crystal, symmetry, system, functional, remark, result
Ca2 Pb3 Sn3, "P-4m2, tetragonal", -1.5% equibiaxial strain in (001), GGA-PBEsol, -, volume 27 Å³/atom
Ca1 In2 Li1, "F-43m, cubic", -, MACE-MPA-0 (machine-learned potential), -, lowest optical phonon at the zone centre (negative if imaginary) 113.0 cm⁻¹
C2 F1 V3, "P-4m2, tetragonal", -2.4% equibiaxial strain in (001), GGA-PBE, -, "density of states within about 0.2 eV of the Fermi level 0.830 states/eV per atom; spin polarisation near the Fermi level 16.87 %; largest spin moment on one atom 0.525 μB; mean in-plane stress, positive in tension -7.526 GPa"
Fe2 Mn1 Ni9, "P-3m1, trigonal", +1.5% uniaxial strain parallel to [1-100], GGA-PBEsol, -, lattice constant a 4.992 Å; lattice constant c 6.039 Å; density 8.944 g/cm³; mean distance to the nearest neighbour 2.454 Å; shortest distance from Fe to its first shell of neighbours 2.459 Å; longest distance from Fe to its first shell of neighbours 2.497 Å
LiAgGa2S4, I-42m, -, GGA-PBE, -, mean electron mass 0.24 m_e
GePbCSn, P3m1, -, DFT-LDA, -, density of states within about 0.2 eV of the Fermi level 0.308 states/eV per atom
Ba1 O2 S1 Sn1, "P4/mmm, tetragonal", under an applied pressure of 10 GPa, GGA-PBE, -, change in volume -8.947 %
N5 Nb3 Ta2, "C2/m, monoclinic", -, r2SCAN meta-GGA, -, density of states within about 0.2 eV of the Fermi level 0.338 states/eV per atom
Al1 Ga1, "Cmmm, orthorhombic", -, PET-OMAD-S (machine-learned potential), -, volume 17 Å³/atom
Al2 Ga1 Lu1 O6, "R3, rhombohedral", -, RPBE, -, calculated band gap 3.7 eV
As2 S1 Te2, "C2/m, monoclinic", +2.4% equibiaxial strain in (100), DFT-LDA, doubtful: the gap is so narrow that the bands may be crossed or inverted, calculated smallest direct gap 0.287 eV
PtCu2Al3, P4/mmm, -, GGA-PBE, -, density of states within about 0.2 eV of the Fermi level 0.277 states/eV per atom